C11H11N9O3 (P-1) | r²SCAN+rVV10 | average electron effective mass: 5.60 m₀